Simulation summary

Within r²SCAN+rVV10, the 197Au Mössbauer spectrum of tetragonal gold tin telluride AuSn₄Te₅ in #139 is found to have an Au quadrupole splitting of -0.44 mm/s, an EFG Vzz (Au) of -4.12 ×10²¹ V/m² and a quadrupole asymmetry parameter for gold of 0.00. Within r2SCAN, the 193Ir Mössbauer spectrum of Hf3Ir2Sn3 in P-62m is found to have an Ir quadrupole splitting of 1.90 mm/s, an EFG Vzz (Ir) of 12.3 ×10²¹ V/m² and a quadrupole asymmetry parameter for iridium of 0.00.